First-principles data

[harmonic transition-state theory on optB88-vdW//rev-vdW-DF2] Ru(C6H6)(chd)* → Ru(cyclo[CCHCHCHCHCH])(chd)* + H* step on the (0001) facet of Ru with a preadsorbed C6H6 layer of 1.3 per nm², 1.59 nm² cell, chd: 1,3-cyclohexadiene (remark: the same calculation in rev-vdW-DF2 missed its lab check on clean surfaces' barriers; an adsorbate's ring lies on the surface, and has nearly left its metal; the barrier may be too high, as the path starts above the reactants' lowest state): base-10 logarithm of the per-site reverse rate constant in s⁻¹ at 300 °C and unit coverages = -12.0